Task: estimate the hybrid DFT (HSE06) result for Ca on Ge's site in zinc-blende GeSi (F-43m) (remark: not converged with the cell's size; a charge may not be stable).
Answer: E_ZPL (hole capture, initial charge -2) 0.57 eV

Q: What does HSE06-D3(BJ)//r2SCAN+rVV10 give for the reaction O-H* + Hf(NEtMe)4 → O-Hf(NEtMe)3* + HNEtMe (Hf(NEtMe)4 = tetrakis(ethylmethylamido)hafnium) on wz-CoO(0001) with 5.7 bridging OH nm⁻², as a model of the native oxide on cobalt (1.40 nm² periodic slab model) (remark: r2SCAN+rVV10 missed its lab check on barriers)?
A: The energy of the transition state with respect to the separated reactants is -2.11 eV.

Q: What does r2SCAN+rVV10 give for the Taᵢ defect in γ-indium monoselenide (remark: this charge state isn't settled)?
A: The shortest Ta–Se separation, defect charge 0 is 2.49 Å.

Task: estimate the DFT (LDA) result for Mg/Ta co-substituted anatase TiO₂ with 2 Mg and 4 Ta on the Ti sublattice per 12 f.u. (lowest-energy arrangement identified, zero stress, space group P-1, ideal anatase cell setting with a ≤ b) (remark: the same calculation in PBEsol on the r2SCAN+rVV10 structure missed its lab check).
Answer: optical dielectric constant ε_opt (E ∥ a) 5.65, clamped-ion permittivity along the b axis 5.62 and high-frequency relative permittivity parallel to the c axis 5.19

Task: estimate the r2SCAN-D4//ωB97X-D3(BJ) result for the gas-phase dissociation TaCl4(OMe) → TaCl3(OMe) + Cl (remark: not checked against measurements).
Answer: bond dissociation energy at 0 K 4.03 eV

Q: What does ωB97M-V//ωB97X-D3(BJ) give for the gas-phase ion-pair dissociation e⁻ + IrFCl₂ → IrFCl⁺ + Cl⁻ + e⁻ (remark: not checked against measurements)?
A: The thermochemical reaction threshold ΔE(0 K) is 9.12 eV.

Q: What does r2SCAN+rVV10 give for the reaction HfI4 → HfI3* + I* on bare C54-TiSi2(001) (1.57 nm² cell) (remark: other bonds change too; the saddle may be that of another motion; the slab has a lower form)?
A: The Bader charge of the reacting Ti atom at the transition state is 1.34 e, the Bader charge of the reacting Hf atom at the transition state is 1.57 e and the Bader charge of the reacting I atom at the transition state is -0.55 e.

Q: What does CCSD(T)//ωB97X-D3(BJ) give for the gas-phase electron-impact dissociative ionization e + CoH(CO) → CoH⁺ + CO + 2e (remark: not checked against measurements; a large triples correction)?
A: The thermochemical reaction threshold ΔE(0 K) is 9.49 eV.

Q: What does scalar-relativistic r2SCAN give for a neutral Rh atom interacting with a neutral Xe atom in vacuum (lowest-lying electronic state obtained)?
A: The splitting between the two lowest-energy electron configurations found (R = 0.35 Å) is 0.38 eV, the splitting between the two lowest-energy electron configurations found (R = 0.4 Å) is 0.25 eV, the splitting between the two lowest-energy electron configurations found (R = 0.45 Å) is 0.66 eV, the splitting between the two lowest-energy electron configurations found (R = 0.6 Å) is 0.59 eV, the splitting between the two lowest-energy electron configurations found (R = 0.7 Å) is 0.53 eV and the splitting between the two lowest-energy electron configurations found (R = 0.8 Å) is 0.02 eV.

Task: estimate the RPBE//rev-vdW-DF2 result for the surface reaction CH₃CCHCCH₂_ads → CH₃CCHCCH_ads + H_ads on CoAl(110), Al/Co termination (remark: not checked against measurements).
Answer: Δ_rE for separately adsorbed species -0.60 eV

Q: What does r2SCAN-D4//ωB97X-D3(BJ) give for the gas-phase dissociative electron attachment e⁻ + TiEtCl3 → TiEtCl2⁻ (rearranged) + Cl (remark: not checked against measurements)?
A: The thermochemical reaction threshold ΔE(0 K) is 3.21 eV.

Q: What does harmonic transition-state theory on RPBE//rev-vdW-DF2 give for the reaction Ru(EtCp)(dmpd)* → Ru(CH3C(CH)CHC(CH2)CH3)(EtCp)* + H* on Ru(0001) precovered with 5.0 H per nm² (1.59 nm² cell, dmpd: 2,4-dimethylpentadienyl) (remark: the search may have missed a lower arrangement of the layer; may be too fast, as any rise to the separated fragments isn't counted; the reactant is unbound in this method, so this means little)?
A: The 200 °C forward rate constant, log10(k/s⁻¹) is 1.8, the 300 °C forward rate constant, log10(k/s⁻¹) is 3.7 and the 400 °C forward rate constant, log10(k/s⁻¹) is 5.1.

Q: What does r2SCAN+rVV10 give for Ir(111) with Sn in a quarter of its top layer (remark: the program warned about an electronic state; the added element's arrangement is assumed)?
A: The surface d-band centre of Ir, referenced to the Fermi energy is -2.19 eV.

Task: estimate the DFT (r2SCAN) result for potassium interstitial at the Lomer edge dislocation in cubic silicon (Fd-3m) (Burgers vector 1/2⟨110⟩, line along ⟨110⟩, glide plane (001), core structure: 5/7 ring, one defect per 15.4 Å of line) (remark: not checked against measurements; the crystal between the cell's cores is strongly sheared).
Answer: +1/-1 charge-state transition energy in the bulk crystal, away from the dislocation, referenced to the bulk valence band edge 0.56 eV

Q: What does r2SCAN ΔSCF on r2SCAN+rVV10 geometries give for a Cl atom (in Cl2P; bonded to P) of reacted PCl3 (split into Cl2P (on Ni and Si) and Cl (on Si)) on clean (010) face of orthorhombic NiSi (Pnma, shortest axis b) (areal coverage of 0.89 per square nanometer) (remark: not checked against measurements; the thin slab distorts; the surface is metastable, as it has a lower form; other products may be lower)?
A: The Cl 2p3/2 core-electron binding energy shift (ΔCEBE) relative to Cl bound to P in an isolated PCl₃ molecule once the adsorbate-free substrate's work function is added is -2.63 eV, the initial-state component of the Cl 2p3/2 binding energy shift with respect to Cl bound to P in gaseous PCl₃, vacuum-referenced by adding the adsorbate-free surface's work function is 0.04 eV and the Cl 2p3/2 BE shift due to final-state effects, referenced to Cl bound to P in PCl₃ vapor (WF of the adsorbate-free surface added to the BE) is -2.67 eV.

Task: estimate the TASK on r2SCAN geometries result for In₂O₃:Tl (Ia-3, [Tl] = 9.5×10²⁰ cm⁻³, 3.12% of In sites) (ordered array of neutral impurities, 6 nearest-neighbor O, pure host's r2SCAN lattice, local symmetry 2, spin-orbit coupling neglected) (remark: not checked against measurements; another form is close in energy, and other methods may prefer it; other states lie between the host-like edges).
Answer: computed gap between occupied and unoccupied bands of the doped supercell at the sampled k-points 2.480 eV

Task: estimate the HSE06 ΔSCF on r2SCAN+rVV10 geometries result for an O atom (bonded to C, and to Ga of the surface) of intact adsorbed acetic acid on bare GaN(10-10) surface (areal coverage of 1.01 per square nanometer) (remark: its lab check passed, but had no case like this; at best metastable, as a reacted form is lower).
Answer: O 1s binding energy (referenced to the vacuum level of the adsorbate-free surface, calibrated to one measured line) 535.13 eV

Q: What does transition-state theory on optB88-vdW//r2SCAN+rVV10 give for the reaction Ru(chd)(CO)3 → Ru(chd)(CO)2* + CO (Ru(chd)(CO)3 = tricarbonyl(1,3-cyclohexadiene)ruthenium) on β-Si₃N₄(0001) with surface group densities of 6.0 nm⁻² (OH) and 6.0 nm⁻² (NH) (1.50 nm² supercell, gas pressure 10 Pa) (remark: r2SCAN+rVV10 missed its lab check on sticking probabilities; the slab has a lower form)?
A: The Arrhenius activation energy of the reaction from the adsorbed state at 250 °C is 1.44 eV, the log k (base 10, k in s⁻¹) for the surface reaction from the adsorbed state at 250 °C is -0.6, the log10(k_rev/s⁻¹) at 250 °C is 10.8 and the base-10 logarithm of the reactive sticking coefficient, 250 °C is -12.3.

Q: What does scalar-relativistic Hartree-Fock give for an isolated pair of neutral Mg and Nb atoms (lowest electronic state found, relative to the separate atoms) (remark: not checked against measurements)?
A: The interaction potential at an internuclear distance of 1.1 Å is 68.52 eV, the interaction potential at an internuclear distance of 1.2 Å is 46.79 eV, the interaction potential at an internuclear distance of 1.3 Å is 32.27 eV, the interaction potential at an internuclear distance of 1.4 Å is 22.65 eV, the interaction potential at an internuclear distance of 1.5 Å is 16.03 eV and the interaction potential at an internuclear distance of 1.6 Å is 11.36 eV.

Task: estimate the HSE06 on r2SCAN+rVV10 geometries result for orthorhombic Pca2₁ Hf₀.₅Zr₀.₅O₂ ((001) epitaxial film, biaxial strain of +2%, alloy modelled by one Hf₁₆Zr₁₆O₆₄ SQS, spatially uniform switching via a tetragonal structure) (remark: not checked against measurements; the tetragonal structure is no minimum here, so the path may pass by others).
Answer: activation barrier for ferroelectric switching 61.8 meV per formula unit

Task: estimate the transition-state theory on rev-vdW-DF2//r2SCAN+rVV10 result for HCOOH adsorbed on clean Cu(111) (0.88 nm² supercell, gas pressure 10 Pa) (remark: this method missed its lab check on desorption).
Answer: lg θ_eq for molecular adsorption at 250 °C, with no reactions considered -8.3

Task: estimate the r2SCAN ΔSCF on r2SCAN+rVV10 geometries result for an O atom (in OS; bonded to S) of reacted SOCl2 (split into OS (on Rh) and 2 × Cl (on Rh)) on clean Rh(111) (areal coverage of 1.01 per square nanometer) (remark: other products may be lower).
Answer: binding energy E_b of the oxygen 1s level with respect to the Fermi energy after calibration to one experimental line 529.82 eV

Task: estimate the r2SCAN on HSE06 geometries result for Al on Ga's site next to interstitial F in InGaZnO4 (P2/m) (Ga and Zn ordered in rows, charge 0, spin 1/2, about C1 symmetry, nucleus: O with 1 Ga at 1.83 Å, 1 Al at 2.07 Å and 1 Zn at 2.20 Å, with the most spin).
Answer: C_Q(¹⁷O) -9.32 MHz and Voronoi spin population of the atom 0.623 electrons

Q: What does scalar-relativistic r2SCAN give for an isolated pair of neutral V and Hf atoms (lowest electronic state found, relative to the separate atoms) (remark: not checked against measurements; r2SCAN's free V atom has a configuration that isn't the lowest in CCSD(T); lacks spin-orbit coupling, which matters here)?
A: The interaction potential at an internuclear distance of 1.6 Å is 2.948 eV, the interaction potential at an internuclear distance of 1.8 Å is -0.866 eV and the interaction potential at an internuclear distance of 2 Å is -1.806 eV.